{"formula": "Pd3BiSbSe2", "sg": "C2/m", "xc": "PW91", "remark": "doubtful: it includes the strain energy of another functional's geometry", "energy of mixing from Pd3Bi2Se2 and Pd3Sb2Se2 in the C2/m structure [meV/atom]": -15.11}